Computed values

Ba$_2$Ag (P$\bar{3}$m1, no. 164) | PBEsol+D3(BJ)+SOC (remark: doubtful) | mean Fermi velocity ⟨v$_F$⟩: 3.395 10⁵ m/s
TaNbWRu (F$\bar{4}$3m, no. 216) | DFT-PBEsol | mean Fermi velocity ⟨v$_F$⟩: 3.610 10⁵ m/s | shear modulus (VRH average): 120.1 GPa | VRH-averaged elastic modulus E: 312.7 GPa | elastic stiffness constant C$_{11}$: 468.3 GPa | elastic stiffness constant C$_{12}$: 160.9 GPa | elastic stiffness constant C$_{44}$: 101.7 GPa
CdBiSb (P3m1, no. 156) | DFT (LDA) (remark: doubtful) | mean Fermi velocity ⟨v$_F$⟩: 7.973 10⁵ m/s
Ti$_3$Ga (Pm$\bar{3}$m, no. 221) | DFT-r2SCAN (remark: doubtful) | mean Fermi velocity ⟨v$_F$⟩: 2.099 10⁵ m/s
ScZrInGa (P4mm, no. 99) | TASK (remark: doubtful) | mean Fermi velocity ⟨v$_F$⟩: 3.096 10⁵ m/s
YZrCo$_2$ (P4/mmm, no. 123) | DFT (LDA) (remark: doubtful) | mean Fermi velocity ⟨v$_F$⟩: 2.769 10⁵ m/s
Ca$_2$RhAl (R3m, no. 160) | DFT-r2SCAN (remark: doubtful) | mean Fermi velocity ⟨v$_F$⟩: 4.604 10⁵ m/s
RuPtNi$_2$ (P4/mmm, no. 123) | DFT (LDA) (remark: doubtful) | mean Fermi velocity ⟨v$_F$⟩: 2.917 10⁵ m/s
BaGa (P6$_3$/mmc, no. 194) | DFT-HSE06 (remark: doubtful) | mean Fermi velocity ⟨v$_F$⟩: 3.821 10⁵ m/s
SrCaNiZn (R3m, no. 160) | HISS (remark: doubtful) | mean Fermi velocity ⟨v$_F$⟩: 5.701 10⁵ m/s
CrMn2Ni (Fm-3m) | DFT-r2SCAN | mean Fermi velocity ⟨v$_F$⟩: 1.897 10⁵ m/s
ScZrRuIr (F$\bar{4}$3m, no. 216) | DFT-r2SCAN (remark: doubtful) | mean Fermi velocity ⟨v$_F$⟩: 3.730 10⁵ m/s
Sc$_2$RuCo (P4/mmm, no. 123) | DFT-PBEsol (remark: doubtful) | mean Fermi velocity ⟨v$_F$⟩: 4.011 10⁵ m/s
Zr$_2$MnRh (P4/mmm, no. 123) | HISS | mean Fermi velocity ⟨v$_F$⟩: 4.797 10⁵ m/s
SrLa$_2$Ag (P4mm, no. 99) | HSE03 (remark: doubtful) | mean Fermi velocity ⟨v$_F$⟩: 2.549 10⁵ m/s
La$_2$PtSe (R$\bar{3}$m, no. 166) | DFT-r2SCAN (remark: doubtful) | mean Fermi velocity ⟨v$_F$⟩: 2.676 10⁵ m/s
AsTe$_2$ (P$\bar{3}$m1, no. 164) | DFT-HSE06 (remark: doubtful) | mean Fermi velocity ⟨v$_F$⟩: 10.41 10⁵ m/s
Sr$_2$MgAg (P4/mmm, no. 123) | DFT-PBEsol (remark: doubtful) | mean Fermi velocity ⟨v$_F$⟩: 3.987 10⁵ m/s
Cu3Au-type MnPd$_3$ | DFT-PBEsol (remark: doubtful) | mean Fermi velocity ⟨v$_F$⟩: 2.844 10⁵ m/s
TaRhAl$_2$ (P4/mmm, no. 123) | DFT-PBEsol (remark: doubtful) | mean Fermi velocity ⟨v$_F$⟩: 5.095 10⁵ m/s
La2IrAg (R-3m) | DFT-PBEsol | mean Fermi velocity ⟨v$_F$⟩: 4.146 10⁵ m/s
tetragonal CeC$_2$ | DFT-PBEsol | mean Fermi velocity ⟨v$_F$⟩: 1.935 10⁵ m/s
CdSb2 (P-3m1) | vdW-DF3-opt1 (remark: doubtful) | mean Fermi velocity ⟨v$_F$⟩: 7.852 10⁵ m/s
Ba$_2$PtAl (R3m, no. 160) | DFT-PBEsol (remark: doubtful) | mean Fermi velocity ⟨v$_F$⟩: 2.561 10⁵ m/s